* hexagonal Pb3Pd2RuMg3 (P-62m, No. 189): SCAN density of states within about 0.2 eV of the Fermi level 0.439 states/eV per atom
* tetragonal Pt2YB2C (I4/mmm, No. 139), uniaxial strain ∥ [001]: -1%: r2SCAN density of states within about 0.2 eV of the Fermi level 0.332 states/eV per atom, energy relative to the unstrained cell 1.319 meV/atom, uniaxial stress, positive in tension -3.225 GPa
* tetragonal Co5USi3 (P4/mmm, No. 123): AM05 density of states within about 0.2 eV of the Fermi level 1.938 states/eV per atom, spin polarisation near the Fermi level -4.20 %, largest spin moment on one atom 0.543 μB
* orthorhombic Al2Cu4NiTi (Pmmm, No. 47), (010)-plane biaxial strain: -2%: r²SCAN+rVV10 density of states within about 0.2 eV of the Fermi level 0.574 states/eV per atom
* 2H-VTe2, in the TaTe2 lattice: LDA density of states within about 0.2 eV of the Fermi level 0.623 states/eV per atom, spin polarisation near the Fermi level -34.93 %, largest spin moment on one atom 0.768 μB
* Fe5CoNi (R3m), +4.5% biaxial strain in the (10-10) plane: r2SCAN density of states within about 0.2 eV of the Fermi level 0.666 states/eV per atom, spin polarisation near the Fermi level -61.54 %, largest spin moment on one atom 2.780 μB
* rhombohedral Ni3VTi2 (R-3m, No. 166): vdW-DF2 density of states within about 0.2 eV of the Fermi level 1.415 states/eV per atom
* tetragonal CoCuRbTe2 (I-4m2, No. 119): PBEsol density of states within about 0.2 eV of the Fermi level 0.990 states/eV per atom, spin polarisation near the Fermi level -61.08 %, largest spin moment on one atom 1.419 μB